r2SCAN gives rhombohedral KSn4(PO4)3 [#161] a mean phonon frequency (K) of 140 cm-1, a mean phonon frequency (Sn) of 126 cm-1, a mean phonon frequency (P) of 635 cm-1 and a mean phonon frequency (O) of 489 cm-1.

r²SCAN+rVV10 predicts that orthorhombic Ag3VSe2S2 [#35] has a rms displacement at 298 K (Se, a) of 0.148 Å, a rms displacement at 298 K (Se, b) of 0.167 Å, a rms displacement at 298 K (Se, c) of 0.163 Å, a rms displacement at 298 K (S, a) of 0.168 Å, a rms displacement at 298 K (S, b) of 0.140 Å and a rms displacement at 298 K (S, c) of 0.155 Å.

r2SCAN gives CsCl-type YbAg an energy of formation of -0.3 eV/atom.

r²SCAN+SOC predicts that electron transport in monoclinic Hg2P3Cl [#15] has a highest power factor over relaxation time (300 K) of 5.7 ×10¹⁰ W/(m K² s), a highest power factor over relaxation time (600 K) of 19 ×10¹⁰ W/(m K² s) and a highest power factor over relaxation time (900 K) of 34 ×10¹⁰ W/(m K² s).

HSE06+SOC predicts that electron transport in orthorhombic Sr3Mo2N6 [#44] has a highest power factor over relaxation time (300 K) of 7.6 ×10¹⁰ W/(m K² s), a highest power factor over relaxation time (600 K) of 19 ×10¹⁰ W/(m K² s) and a highest power factor over relaxation time (900 K) of 30 ×10¹⁰ W/(m K² s).

r2SCAN predicts that trigonal Mn2Ru(CN)6 [#162] (remark: without LO-TO splitting) has a top optical phonon of 2151 cm-1.

r2SCAN gives tetragonal Lu2Ge2O7 a static permittivity of 11.

r2SCAN predicts that monoclinic Bi3O4Cl [#15] has an electron Frohlich coupling of 1.99, an electron polaron binding of 75 meV, an electron polaron mass of 0.54 m_e, a hole Frohlich coupling of 8.45 and a mean longitudinal polar phonon of 37 meV.